{"compound": "VTi3O8", "space_group": "Cmmm", "system": "+1.2% biaxial strain in the (001) plane", "method": "DFT-PBEsol", "a [Å]": 6.539, "lattice constant b [Å]": 6.571, "c lattice constant [Å]": 5.784, "density [g cm⁻³]": 4.310, "average nearest-neighbor distance [Å]": 1.924, "shortest center-to-vertex distance in the V coordination polyhedron [Å]": 1.902}
{"compound": "Al2Ga2InN5", "space_group": "R3m", "system": "-2.4% biaxial strain in the (11-20) plane", "method": "DFT-r2SCAN", "a [Å]": 3.165, "c lattice constant [Å]": 38.78, "density [g cm⁻³]": 5.493, "average nearest-neighbor distance [Å]": 1.903, "shortest center-to-vertex distance in the Al coordination polyhedron [Å]": 1.828, "distance from Al to its farthest first-shell neighbor [Å]": 1.941}
{"compound": "ordered PtSi0.5Ge0.5", "space_group": "Pmc21", "system": "+1.5% uniaxial strain along [100]", "method": "DFT-PBE", "a [Å]": 3.740, "lattice constant b [Å]": 6.078, "c lattice constant [Å]": 5.713, "density [g cm⁻³]": 12.56, "average nearest-neighbor distance [Å]": 2.456, "shortest center-to-vertex distance in the Si coordination polyhedron [Å]": 2.412}
{"compound": "SnGe2N4", "space_group": "R3m", "method": "DFT-PBEsol", "a [Å]": 6.006, "c lattice constant [Å]": 14.88, "density [g cm⁻³]": 6.858, "average nearest-neighbor distance [Å]": 1.981, "shortest center-to-vertex distance in the N coordination polyhedron [Å]": 1.924, "distance from N to its farthest first-shell neighbor [Å]": 2.138}
{"compound": "Al2Cu", "space_group": "I4/mmm", "system": "at 9 GPa", "method": "DFT-PBEsol", "a [Å]": 2.698, "c lattice constant [Å]": 10.94, "density [g cm⁻³]": 4.902, "average nearest-neighbor distance [Å]": 2.555, "shortest center-to-vertex distance in the Al coordination polyhedron [Å]": 2.555, "distance from Al to its farthest first-shell neighbor [Å]": 2.816, "measured": "Al2Cu (θ', I4/mmm) at ambient pressure: a = 4.04, c = 5.8 Å; Al2Cu (khatyrkite, I4/mcm) at ambient pressure: density 4.42 g/cm³ (calculated from X-ray cell, natural crystal with minor Zn)"}
{"compound": "WSSe", "system": "ultrathin sheet", "method": "DFT-PBE", "a [Å]": 3.253, "average nearest-neighbor distance [Å]": 2.465, "thickness t measured between outermost atomic centres [Å]": 3.250}
{"compound": "MgZnAsF", "space_group": "P3m1", "system": "at 6 GPa", "method": "DFT-PBEsol", "a [Å]": 4.358, "c lattice constant [Å]": 4.444, "density [g cm⁻³]": 4.171, "average nearest-neighbor distance [Å]": 2.158}
{"compound": "TcN", "space_group": "Pm-3m", "method": "DFT-PBE", "a [Å]": 4.031, "density [g cm⁻³]": 8.509, "average nearest-neighbor distance [Å]": 2.016, "shortest center-to-vertex distance in the Tc coordination polyhedron [Å]": 2.016, "distance from Tc to its farthest first-shell neighbor [Å]": 2.016}
{"compound": "beta-Cu2P2O7", "space_group": "C2/m", "system": "at 6 GPa", "method": "DFT-PBEsol", "a [Å]": 6.711, "lattice constant b [Å]": 8.037, "c lattice constant [Å]": 4.467, "density [g cm⁻³]": 4.370, "average nearest-neighbor distance [Å]": 1.596, "shortest center-to-vertex distance in the O coordination polyhedron [Å]": 1.517, "measured": "Cu2P2O7 (C2/c) at ambient pressure: density 4.15 g/cm³"}
{"compound": "Nb2TaZrN4", "space_group": "P3m1", "system": "-2.4% biaxial strain in the (0001) plane", "method": "DFT-r2SCAN", "a [Å]": 2.937, "c lattice constant [Å]": 11.31, "density [g cm⁻³]": 10.11, "average nearest-neighbor distance [Å]": 2.188, "shortest center-to-vertex distance in the N coordination polyhedron [Å]": 2.161, "distance from N to its farthest first-shell neighbor [Å]": 2.261}
{"compound": "SiC", "space_group": "P3m1", "method": "DFT-PBEsol", "a [Å]": 3.087, "c lattice constant [Å]": 7.841, "density [g cm⁻³]": 3.088, "average nearest-neighbor distance [Å]": 1.798, "minimum nearest-neighbour distance for Si [Å]": 1.889, "measured": "SiC (hexagonal, P63mc): density 3.16 g/cm³"}
{"compound": "AlNi2PtCu4", "space_group": "R-3m", "system": "at 12 GPa", "method": "DFT-PBEsol", "a [Å]": 3.986, "c lattice constant [Å]": 19.59, "density [g cm⁻³]": 10.97, "average nearest-neighbor distance [Å]": 2.407, "shortest center-to-vertex distance in the Pt coordination polyhedron [Å]": 2.466, "distance from Pt to its farthest first-shell neighbor [Å]": 2.494}
{"compound": "In4GaP2As3", "space_group": "R3m", "system": "-0.5% biaxial strain in the (11-20) plane", "method": "DFT-PBEsol", "a [Å]": 4.172, "c lattice constant [Å]": 51.11, "density [g cm⁻³]": 5.247, "average nearest-neighbor distance [Å]": 2.535, "shortest center-to-vertex distance in the P coordination polyhedron [Å]": 2.489, "distance from P to its farthest first-shell neighbor [Å]": 2.554}
{"compound": "Sr2HfTiO6", "space_group": "Amm2", "system": "-1.6% biaxial strain in the (001) plane", "method": "DFT-PBEsol", "a [Å]": 7.793, "lattice constant b [Å]": 5.604, "c lattice constant [Å]": 5.812, "density [g cm⁻³]": 6.510, "average nearest-neighbor distance [Å]": 2.059, "shortest center-to-vertex distance in the O coordination polyhedron [Å]": 1.851}
{"compound": "wurtzite-stannite SnZnAg2S4", "method": "DFT-PBEsol", "a [Å]": 7.692, "lattice constant b [Å]": 7.033, "c lattice constant [Å]": 6.578, "density [g cm⁻³]": 4.928, "average nearest-neighbor distance [Å]": 2.374, "minimum nearest-neighbour distance for Sn [Å]": 2.409, "measured": "SnZnAg2S4 (pirquitasite, I-4): density 4.822 g/cm³ (calculated from X-ray cell, X-ray diffraction)"}
{"compound": "GaTlSeTe", "space_group": "Fmmm", "system": "-2% uniaxial strain along [100]", "method": "DFT-PBE", "a [Å]": 6.606, "lattice constant b [Å]": 11.88, "c lattice constant [Å]": 12.15, "density [g cm⁻³]": 6.694, "average nearest-neighbor distance [Å]": 2.729, "shortest center-to-vertex distance in the Tl coordination polyhedron [Å]": 3.303}